Simulation summary

Q: What does HSE give for CoGa₂GeO₆ (C2/c)?
A: The computed direct band gap is 2.69 eV.

Q: What does HSE give for KZn₄As₂P (P4/mmm)?
A: The computed direct band gap is 0.68 eV, the computed Eg^SOC is 0.60 eV and the computed lowest direct bandgap including spin-orbit interaction is 0.60 eV.

Task: estimate the HSE result for CsLi₂As (Pmmn).
Answer: computed direct band gap 1.42 eV and computed Eg^SOC 1.42 eV

Q: What does HSE give for Cs4MnS4 (P42/nmc)?
A: The computed direct band gap is 0.95 eV.

Q: What does HSE give for C₁₀H₄F₄O₂ (P1̄)?
A: The computed direct band gap is 5.11 eV and the computed Eg^SOC is 5.11 eV.

Task: estimate the HSE result for Ba₂Nd₂Cu₂Ti₂O₁₁ (P4/mmm) (remark: 4f levels left out).
Answer: computed direct band gap 3.35 eV

Q: What does HSE give for Nd₆WO₁₂ (R3̄) (remark: 4f levels left out)?
A: The computed direct band gap is 4.46 eV, the computed Eg^SOC is 4.28 eV and the computed lowest direct bandgap including spin-orbit interaction is 4.33 eV.

Task: estimate the HSE result for C₁₃H₈Br₂ClNO (P1̄).
Answer: computed direct band gap 2.97 eV and computed Eg^SOC 2.91 eV